Task: estimate the PBEsol result for TiTaC2 (P4/mmm).
Answer: density 10.04 g/cm³, mean distance to the nearest neighbour 2.182 Å, lattice constant a 3.097 Å, lattice constant c 4.363 Å and mean distance from the Ti site to its 6 nearest neighbours 2.187 Å

As measured, GaN (P63mc) has an electronic permittivity of 5.3 and a refractive index of 2.33 (hexagonal, at 1240 nm, at 1 eV).
Q: What does LDA give for wurtzite GaN (P63mc)?
A: The lowest optical phonon at the zone centre (negative if imaginary) is 139.0 cm⁻¹, the mean electronic relative permittivity is 5.665, the long-wavelength refractive index (mean over directions) is 2.380 and the birefringence (extraordinary less ordinary index) is 0.036.

Task: estimate the SCAN result for Li₃Ag₂ (P4/mmm).
Answer: density of states within about 0.2 eV of the Fermi level 0.295 states/eV per atom

Task: estimate the PET-MAD-S 1.6 (machine-learned potential) result for In₄GaAlP₆ (Pm) (ε_[100] = -1.5%, uniaxial).
Answer: volume 23.7 Å³/atom

Q: What does PBE give for NbV₂Si₆ (C2/m)?
A: The density is 4.952 g/cm³, the mean distance to the nearest neighbour is 2.588 Å, the lattice constant a is 8.572 Å, the lattice constant b is 3.201 Å, the lattice constant c is 9.556 Å and the β of the conventional cell is 111.7 °.

Task: estimate the PET-OMat-S+D3(BJ) (machine-learned potential) result for Al2SeS (P-6m2) (-0.8% biaxial strain in the (0001) plane).
Answer: energy relative to the unstrained cell 1.170 meV/atom and mean in-plane stress, positive in tension -1.043 GPa

Task: estimate the PBE result for BaSrTi₂O₆ (P4mm).
Answer: formation energy -3.12 eV/atom

Q: What does LDA give for Ag₇Cd (Cmmm) (+2% equibiaxial strain in (010))?
A: The density of states within about 0.2 eV of the Fermi level is 0.246 states/eV per atom and the mean in-plane stress, positive in tension is 1.530 GPa.